Task: estimate the PBE result for LaTiNO2 (space group No. 51) (at 15 GPa).
Answer: hole effective mass mh* harmonically averaged over directions 0.436 m_0